1. Ag7CoCr8Zr8S32 [Fmm2]: r²SCAN (remark: the magnetic order is undecided) highest magnetic moment on any atom 2.80 μ_B, volume magnetization μ0M 0.00 T, min(E_non-FM) − EFM -18 meV per magnetic atom